Calculated properties

| compound | symmetry | case | method | result |
|---|---|---|---|---|
| orthorhombic AuPtIrTi | No. 47 | - | HSE06 | electronic density of states near the Fermi level (within about 0.2 eV) 0.163 states/eV per atom; mean Fermi speed 5.058 10⁵ m/s; G_H 121.6 GPa; aggregate Young's modulus Y (VRH) 314.5 GPa; ν_VRH 0.293; longitudinal sound velocity v_l (polycrystalline) 4.899 km s⁻¹ |
| tetragonal RhFeBaP2 | No. 119 | +1% uniaxial strain parallel to [001] | HSE06 | electronic density of states near the Fermi level (within about 0.2 eV) 0.253 states/eV per atom; ΔE vs. the undeformed cell 0.644 meV/atom; σ_uniaxial (tensile > 0) 1.087 GPa |
| GaTe | R-3m | - | LDA | electronic density of states near the Fermi level (within about 0.2 eV) 0.030 states/eV per atom |
| tetragonal Zn4BaSi3 | No. 123 | - | optB88-vdW | electronic density of states near the Fermi level (within about 0.2 eV) 0.239 states/eV per atom |
| orthorhombic Cu2RuW | No. 38 | - | HSE03+SOC | electronic density of states near the Fermi level (within about 0.2 eV) 0.564 states/eV per atom |
| InAl2PAs2 | Immm | - | vdW-DF3-opt2 | electronic density of states near the Fermi level (within about 0.2 eV) 0.392 states/eV per atom |
| tetragonal AlWMo2 | No. 123 | - | LDA | electronic density of states near the Fermi level (within about 0.2 eV) 1.014 states/eV per atom; mean Fermi speed 3.031 10⁵ m/s; G_H 75.72 GPa; aggregate Young's modulus Y (VRH) 205.6 GPa; C11 319.8 GPa; C12 188.2 GPa |
| WRu3Al2 | P4/mmm | - | HISS | electronic density of states near the Fermi level (within about 0.2 eV) 0.241 states/eV per atom; G_H 142.4 GPa; aggregate Young's modulus Y (VRH) 361.6 GPa; C11 420.2 GPa; C12 180.4 GPa; C13 170.2 GPa |
| tetragonal InGe | No. 123 | - | PBEsol | electronic density of states near the Fermi level (within about 0.2 eV) 0.488 states/eV per atom; mean Fermi speed 12.18 10⁵ m/s |
| cubic AlSrO3 | No. 221 | +4.5% shear deformation between [110] and [001] | HSE06 | electronic density of states near the Fermi level (within about 0.2 eV) 0.485 states/eV per atom; ΔE vs. the undeformed cell 5.721 meV/atom; shear stress 3.827 GPa |
| Ga4Al | C2/m | - | HSE06 | electronic density of states near the Fermi level (within about 0.2 eV) 0.359 states/eV per atom |
| tetragonal LaNiGe2Sn | No. 107 | in the unit cell of LaPtGe2Sn | LDA | electronic density of states near the Fermi level (within about 0.2 eV) 0.292 states/eV per atom |